Computed values

Compound	Space group	Theory	Average distance d_avg from Ag to the 13 nearest atoms [Å]
Ag5RhCo6Al4	Fmm2	DFT-PBEsol	2.793